Relaxed structures from a DFT study of interstitial H at the 30° Shockley partial in C (Fd-3m)

They can include metastable forms and reference structures, such as a clean host or a free molecule. Learned potentials proposed many of the starting structures, and made any amorphous part.

The defect in the dipole's cell (C576H, net moment 1 μB), relaxed in r2SCAN:
577
Lattice="13.4648 -12.3769 0.6472 12.7765 12.3769 -0.4994 0 0 10.0687" pbc="T T T"
C 7.856 5.92 -0.176
C 10.813 3.852 -0.057
C 16.62 4.381 -0.076
C 12.256 5.909 -0.054
C 16.61 5.912 -0.087
C 9.328 6.431 -0.11
C 18.055 6.431 -0.129
C 9.341 7.984 -0.092
C 9.402 1.783 -0.023
C 13.776 1.799 0.011
C 10.848 2.31 -0.017
C 15.211 2.32 -0.011
C 15.181 3.859 -0.044
C 12.267 4.367 -0.045
C 13.711 6.421 -0.05
C 13.719 7.961 -0.035
C 10.818 8.486 -0.042
C 15.17 8.47 -0.044
C 10.858 10.029 0.008
C 15.193 10.01 -0.008
C 12.332 10.545 0.032
C 8.116 -0.292 0.134
C 12.399 -0.262 0.085
C 9.508 0.237 0.076
C 8.142 -1.854 0.206
C 18.379 -4.36 0.309
C 6.736 -3.942 0.311
C 6.735 -2.456 0.303
C 5.28 -4.43 0.373
C 19.854 -3.827 0.379
C 19.85 -2.25 0.364
C 3.851 -1.86 0.467
C 21.383 -1.77 0.609
C 3.885 -0.282 0.559
C 2.504 0.25 0.623
C 2.629 1.815 0.742
C 25.885 -0.264 0.764
C 24.471 0.265 0.801
C 4.13 2.317 0.805
C 21.544 -0.223 0.895
C 4.161 3.863 0.864
C 21.671 2.388 0.996
C 21.683 3.913 1.009
C 5.644 4.359 0.978
C 7.121 6.446 1.045
C 20.229 1.918 1.127
C 8.607 3.843 1.139
C 18.782 4.424 1.116
C 18.779 5.938 1.11
C 6.026 -0.437 1.201
C 7.183 1.745 1.155
C 8.638 2.295 1.187
C 17.369 2.344 1.208
C 13.003 3.854 1.225
C 17.348 3.882 1.174
C 10.07 4.365 1.179
C 14.449 4.37 1.215
C 10.062 5.913 1.168
C 14.437 5.908 1.205
C 11.527 6.424 1.199
C 15.884 6.422 1.185
C 11.539 7.968 1.217
C 15.889 7.954 1.194
C 13.002 8.479 1.234
C 14.572 -0.256 1.337
C 18.889 -0.21 1.325
C 11.658 0.251 1.334
C 15.997 0.266 1.313
C 11.593 1.795 1.267
C 15.944 1.812 1.253
C 13.036 2.313 1.259
C 13.037 10.022 1.277
C 14.494 10.536 1.279
C 11.754 -10.542 1.385
C 13.209 -10.027 1.386
C 13.24 -8.484 1.43
C 14.703 -7.974 1.447
C 13.234 -3.86 1.442
C 13.2 -2.319 1.409
C 10.288 -1.815 1.418
C 14.641 -1.801 1.401
C 10.228 -0.272 1.361
C 7.346 0.203 1.352
C 10.351 -7.958 1.471
C 10.354 -6.426 1.481
C 14.713 -6.43 1.466
C 11.801 -5.913 1.461
C 16.177 -5.919 1.497
C 11.789 -4.375 1.452
C 16.168 -4.371 1.487
C 8.886 -3.882 1.496
C 17.631 -3.849 1.527
C 8.861 -2.345 1.464
C 17.597 -2.301 1.481
C 19.055 -1.751 1.516
C 20.218 0.436 1.499
C 19.118 -6.451 1.62
C 7.455 -5.934 1.561
C 7.45 -4.415 1.556
C 6.009 -1.909 1.55
C 20.596 -4.364 1.687
C 4.557 -3.916 1.657
C 4.572 -2.393 1.672
C 22.08 -3.871 1.8
C 4.737 0.213 1.794
C 22.115 -2.325 1.86
C 23.618 -1.822 1.921
C 1.787 -0.272 1.864
C 0.372 0.258 1.9
C 23.752 -0.257 2.042
C 22.371 0.274 2.108
C 4.864 1.765 2.059
C 22.394 1.856 2.197
C 6.385 2.247 2.304
C 6.385 3.824 2.287
C 20.96 4.426 2.292
C 7.857 5.919 2.341
C 19.504 2.457 2.367
C 19.501 3.944 2.356
C 7.858 4.355 2.357
C 16.62 4.384 2.442
C 16.61 5.916 2.432
C 9.328 6.43 2.408
C 18.055 6.437 2.39
C 9.342 7.981 2.426
C 18.12 0.288 2.538
C 9.394 1.782 2.497
C 13.776 1.8 2.53
C 18.095 1.851 2.463
C 10.845 2.308 2.502
C 15.211 2.321 2.507
C 10.811 3.851 2.461
C 15.18 3.861 2.474
C 12.266 4.367 2.473
C 12.256 5.909 2.464
C 13.711 6.422 2.468
C 13.721 7.962 2.483
C 10.817 8.486 2.477
C 15.175 8.473 2.473
C 10.857 10.029 2.526
C 15.206 10.014 2.508
C 13.916 -10.55 2.631
C 12.404 -0.261 2.602
C 16.726 -0.242 2.592
C 9.469 0.24 2.607
C 13.834 0.257 2.583
C 12.329 10.544 2.552
C 11.052 -10.015 2.671
C 15.387 -10.036 2.655
C 11.072 -8.475 2.708
C 15.424 -8.492 2.706
C 12.522 -7.966 2.699
C 12.529 -6.426 2.715
C 13.983 -5.914 2.719
C 9.618 -4.386 2.742
C 13.971 -4.373 2.71
C 11.057 -3.865 2.71
C 15.425 -3.858 2.723
C 11.026 -2.325 2.678
C 15.388 -2.315 2.684
C 8.119 -1.835 2.728
C 12.461 -1.805 2.656
C 16.834 -1.788 2.691
C 8.025 -0.301 2.662
C 16.899 -7.988 2.756
C 8.184 -6.435 2.795
C 16.911 -6.436 2.775
C 9.629 -5.917 2.752
C 18.383 -5.924 2.841
C 18.382 -4.361 2.825
C 6.716 -3.898 2.834
C 6.701 -2.353 2.824
C 5.276 -4.417 2.893
C 19.858 -3.833 2.895
C 19.862 -2.264 2.876
C 3.886 -1.859 2.983
C 21.401 -1.781 3.108
C 3.99 -0.302 3.066
C 2.551 0.245 3.124
C 20.274 0.434 3.185
C 25.878 -0.264 3.289
C 21.596 -0.224 3.318
C 24.465 0.265 3.324
C 2.64 1.81 3.254
C 4.134 2.309 3.317
C 4.164 3.861 3.379
C 20.256 1.911 3.541
C 21.682 2.397 3.489
C 21.689 3.917 3.519
C 5.645 4.357 3.494
C 18.785 4.421 3.636
C 18.78 5.937 3.63
C 7.121 6.445 3.562
C 7.16 1.738 3.683
C 8.631 2.289 3.707
C 17.372 2.343 3.725
C 8.603 3.84 3.658
C 13.003 3.854 3.742
C 17.349 3.881 3.693
C 10.069 4.363 3.697
C 14.449 4.37 3.733
C 10.061 5.912 3.686
C 14.437 5.907 3.723
C 11.526 6.424 3.717
C 15.883 6.421 3.704
C 11.539 7.968 3.735
C 15.887 7.952 3.714
C 18.965 -0.204 3.766
C 11.661 0.251 3.844
C 16 0.266 3.833
C 11.595 1.795 3.783
C 15.946 1.811 3.772
C 13.037 2.313 3.776
C 13.002 8.479 3.752
C 13.037 10.022 3.793
C 14.496 10.537 3.794
C 11.753 -10.542 3.904
C 13.208 -10.027 3.906
C 13.24 -8.484 3.948
C 13.2 -2.318 3.927
C 10.29 -1.815 3.93
C 14.642 -1.8 3.92
C 10.234 -0.27 3.869
C 14.574 -0.256 3.859
C 7.27 0.201 3.937
C 10.354 -7.956 3.986
C 14.703 -7.973 3.965
C 10.356 -6.425 3.997
C 14.713 -6.429 3.983
C 11.802 -5.912 3.978
C 16.178 -5.917 4.014
C 11.789 -4.375 3.969
C 16.17 -4.369 4.004
C 8.887 -3.882 4.007
C 13.235 -3.859 3.96
C 17.636 -3.845 4.043
C 8.863 -2.345 3.976
C 17.607 -2.294 3.994
C 19.079 -1.743 4.019
C 19.118 -6.452 4.137
C 7.456 -5.934 4.069
C 7.451 -4.416 4.063
C 20.596 -4.365 4.204
C 4.553 -3.919 4.181
C 4.562 -2.4 4.209
C 5.983 -1.906 4.161
C 22.078 -3.87 4.317
C 22.111 -2.322 4.374
C 23.608 -1.819 4.44
C 1.794 -0.272 4.372
C 4.658 0.219 4.378
C 0.374 0.258 4.408
C 5.97 -0.434 4.526
C 23.712 -0.253 4.561
C 22.295 0.288 4.603
C 4.843 1.775 4.589
C 22.369 1.853 4.707
C 6.378 2.259 4.825
C 6.381 3.827 4.805
C 20.962 4.419 4.805
C 19.532 2.379 4.86
C 19.518 3.906 4.861
C 7.857 4.356 4.875
C 7.856 5.919 4.859
C 16.611 5.912 4.95
C 9.328 6.431 4.925
C 18.055 6.431 4.908
C 9.34 7.983 4.943
C 18.203 0.298 5.034
C 9.402 1.783 5.011
C 13.776 1.8 5.047
C 18.119 1.836 4.971
C 10.848 2.31 5.018
C 15.212 2.32 5.024
C 10.813 3.852 4.978
C 15.181 3.859 4.992
C 12.267 4.367 4.991
C 16.621 4.381 4.96
C 12.256 5.909 4.982
C 13.71 6.421 4.986
C 13.719 7.961 5.001
C 10.816 8.487 4.993
C 15.169 8.47 4.992
C 10.854 10.031 5.043
C 15.192 10.009 5.028
C 13.916 -10.551 5.146
C 12.399 -0.262 5.12
C 16.766 -0.244 5.095
C 9.508 0.237 5.111
C 13.832 0.256 5.101
C 12.327 10.546 5.068
C 11.041 -10.019 5.187
C 15.389 -10.037 5.171
C 11.068 -8.478 5.225
C 15.425 -8.493 5.222
C 12.52 -7.967 5.217
C 12.528 -6.427 5.232
C 13.983 -5.914 5.236
C 13.972 -4.372 5.227
C 11.056 -3.864 5.228
C 15.428 -3.856 5.24
C 11.023 -2.325 5.196
C 15.394 -2.313 5.2
C 8.142 -1.854 5.241
C 12.459 -1.805 5.173
C 16.847 -1.786 5.204
C 8.116 -0.292 5.168
C 16.9 -7.99 5.272
C 8.182 -6.435 5.311
C 16.912 -6.437 5.291
C 9.627 -5.918 5.269
C 9.615 -4.386 5.26
C 18.382 -4.361 5.342
C 6.736 -3.942 5.347
C 6.735 -2.455 5.338
C 18.383 -5.925 5.358
C 5.28 -4.43 5.41
C 19.856 -3.831 5.411
C 19.86 -2.258 5.392
C 3.851 -1.86 5.503
C 21.383 -1.779 5.621
C 3.885 -0.282 5.595
C 2.504 0.25 5.659
C 25.873 -0.264 5.802
C 21.524 -0.227 5.822
C 24.45 0.266 5.836
C 2.628 1.815 5.777
C 4.129 2.317 5.839
C 4.161 3.863 5.899
C 21.672 2.389 6.012
C 21.683 3.91 6.038
C 5.643 4.359 6.013
C 20.242 0.427 6.093
C 20.248 1.891 6.102
C 18.791 4.403 6.147
C 18.784 5.926 6.144
C 7.12 6.447 6.08
C 6.026 -0.437 6.236
C 7.183 1.745 6.19
C 8.638 2.295 6.222
C 17.381 2.336 6.238
C 8.607 3.843 6.174
C 17.354 3.874 6.207
C 10.07 4.366 6.214
C 14.45 4.369 6.25
C 10.061 5.914 6.203
C 14.438 5.907 6.24
C 11.526 6.425 6.234
C 15.885 6.421 6.22
C 15.889 7.954 6.229
C 18.948 -0.213 6.347
C 16.014 0.265 6.341
C 11.594 1.795 6.302
C 15.953 1.809 6.284
C 13.037 2.312 6.293
C 13.003 3.854 6.259
C 11.537 7.969 6.252
C 13 8.479 6.269
C 13.034 10.022 6.312
C 14.492 10.537 6.314
C 11.745 -10.543 6.42
C 13.204 -10.029 6.422
C 13.201 -2.318 6.442
C 14.645 -1.8 6.434
C 10.228 -0.272 6.396
C 14.581 -0.257 6.369
C 7.346 0.203 6.386
C 11.659 0.251 6.369
C 13.238 -8.485 6.464
C 10.35 -7.96 6.503
C 14.702 -7.975 6.481
C 10.354 -6.428 6.514
C 14.713 -6.43 6.5
C 11.801 -5.913 6.495
C 16.178 -5.918 6.531
C 11.789 -4.376 6.486
C 16.17 -4.37 6.521
C 8.886 -3.883 6.531
C 13.235 -3.859 6.476
C 8.861 -2.346 6.499
C 17.606 -2.297 6.512
C 10.288 -1.816 6.453
C 19.073 -1.751 6.546
C 7.456 -5.938 6.595
C 7.451 -4.418 6.591
C 17.634 -3.847 6.56
C 6.009 -1.909 6.585
C 19.118 -6.451 6.655
C 20.594 -4.363 6.722
C 4.557 -3.917 6.692
C 4.572 -2.393 6.707
C 22.076 -3.866 6.834
C 4.737 0.213 6.829
C 22.105 -2.318 6.89
C 1.783 -0.272 6.898
C 0.364 0.258 6.934
C 23.603 -1.817 6.956
C 23.706 -0.254 7.077
C 22.293 0.289 7.127
C 4.864 1.765 7.094
C 22.367 1.851 7.229
C 6.385 2.248 7.338
C 6.385 3.824 7.321
C 20.96 4.414 7.325
C 19.518 2.393 7.397
C 19.512 3.907 7.386
C 7.858 4.355 7.392
C 7.856 5.92 7.376
C 9.327 6.433 7.443
C 18.058 6.43 7.423
C 9.394 1.782 7.531
C 18.108 1.835 7.494
C 10.845 2.308 7.536
C 15.216 2.318 7.54
C 10.811 3.851 7.495
C 15.184 3.858 7.507
C 12.267 4.367 7.507
C 16.624 4.379 7.476
C 12.256 5.909 7.498
C 16.612 5.912 7.465
C 13.711 6.422 7.502
C 9.338 7.987 7.461
C 13.72 7.962 7.517
C 10.814 8.489 7.511
C 15.175 8.473 7.507
C 15.205 10.014 7.542
C 12.406 -0.262 7.636
C 16.747 -0.245 7.615
C 9.469 0.239 7.642
C 13.839 0.256 7.615
C 18.161 0.287 7.569
C 13.78 1.799 7.563
C 10.85 10.033 7.561
C 12.323 10.546 7.586
C 13.911 -10.551 7.665
C 11.038 -10.019 7.706
C 15.385 -10.036 7.69
C 11.066 -8.479 7.743
C 15.423 -8.493 7.741
C 12.519 -7.968 7.734
C 12.527 -6.428 7.749
C 13.971 -4.373 7.744
C 11.057 -3.866 7.745
C 11.026 -2.326 7.712
C 15.391 -2.315 7.716
C 12.462 -1.805 7.689
C 16.838 -1.789 7.722
C 8.025 -0.301 7.696
C 16.899 -7.989 7.79
C 8.183 -6.443 7.829
C 16.911 -6.436 7.809
C 9.628 -5.921 7.786
C 13.982 -5.915 7.753
C 9.617 -4.389 7.777
C 15.426 -3.858 7.756
C 8.119 -1.836 7.762
C 18.382 -5.924 7.876
C 5.277 -4.421 7.926
C 18.38 -4.361 7.86
C 6.717 -3.9 7.868
C 19.855 -3.831 7.931
C 6.702 -2.355 7.859
C 19.854 -2.26 7.912
C 3.885 -1.859 8.017
C 21.382 -1.775 8.142
C 3.989 -0.302 8.099
C 2.55 0.245 8.157
C 25.866 -0.263 8.32
C 2.64 1.81 8.288
C 21.537 -0.226 8.353
C 24.444 0.267 8.357
C 4.134 2.309 8.351
C 4.164 3.861 8.413
C 21.666 2.388 8.537
C 5.645 4.358 8.528
C 20.231 1.91 8.626
C 21.682 3.91 8.558
C 7.12 6.447 8.598
C 7.161 1.738 8.717
C 8.631 2.289 8.741
C 8.603 3.84 8.692
C 17.352 3.874 8.727
C 10.069 4.364 8.731
C 18.789 4.405 8.67
C 10.061 5.913 8.719
C 18.783 5.927 8.662
C 15.884 6.42 8.737
C 15.887 7.951 8.747
C 18.893 -0.212 8.832
C 20.236 0.424 8.771
C 11.595 1.795 8.816
C 15.95 1.809 8.804
C 13.038 2.313 8.809
C 17.377 2.337 8.76
C 13.004 3.854 8.775
C 14.45 4.369 8.766
C 14.437 5.907 8.756
C 11.526 6.424 8.75
C 11.538 7.968 8.768
C 13.002 8.479 8.785
C 13.037 10.022 8.825
C 14.495 10.537 8.826
C 11.742 -10.543 8.938
C 13.202 -10.028 8.939
C 10.235 -0.271 8.902
C 14.578 -0.257 8.89
C 11.662 0.251 8.877
C 16.008 0.265 8.864
C 13.237 -8.485 8.982
C 10.35 -7.96 9.022
C 14.701 -7.974 8.999
C 10.353 -6.428 9.032
C 14.712 -6.43 9.017
C 11.801 -5.914 9.012
C 16.177 -5.919 9.049
C 11.788 -4.376 9.003
C 16.168 -4.371 9.038
C 8.887 -3.884 9.041
C 13.235 -3.86 8.993
C 8.863 -2.346 9.01
C 13.2 -2.319 8.96
C 17.599 -2.301 9.03
C 10.29 -1.816 8.964
C 14.643 -1.801 8.952
C 7.27 0.201 8.971
C 7.456 -5.939 9.103
C 7.451 -4.419 9.097
C 17.631 -3.848 9.078
C 19.056 -1.748 9.057
C 19.118 -6.451 9.171
C 20.594 -4.361 9.24
C 4.553 -3.92 9.213
C 4.562 -2.401 9.242
C 5.983 -1.906 9.195
C 22.075 -3.863 9.354
C 22.105 -2.31 9.414
C 1.794 -0.272 9.403
C 4.658 0.219 9.412
C 0.374 0.258 9.439
C 23.605 -1.817 9.477
C 5.97 -0.434 9.559
C 23.713 -0.253 9.607
C 4.843 1.775 9.622
C 22.306 0.286 9.668
H 20.381 0.361 9.808
C 22.364 1.851 9.753
C 6.381 3.827 9.839
C 20.958 4.418 9.846
C 6.378 2.259 9.859
C 19.518 2.391 9.932
C 19.511 3.912 9.915
C 7.857 4.356 9.909
C 18.106 1.836 10.018
C 16.748 -0.244 10.143
C 13.832 0.256 10.134
C 18.167 0.289 10.093
C 13.916 -10.551 10.178
C 11.038 -10.018 10.226
C 15.389 -10.037 10.204
C 11.023 -2.325 10.23
C 15.389 -2.315 10.235
C 12.459 -1.805 10.207
C 16.837 -1.789 10.242
C 11.066 -8.478 10.261
C 15.425 -8.493 10.255
C 12.519 -7.968 10.251
C 16.9 -7.99 10.306
C 8.181 -6.435 10.347
C 12.527 -6.428 10.266
C 16.911 -6.437 10.325
C 9.627 -5.918 10.304
C 13.982 -5.915 10.27
C 9.615 -4.386 10.294
C 13.971 -4.373 10.262
C 11.055 -3.865 10.262
C 15.425 -3.858 10.274
C 18.382 -5.925 10.393
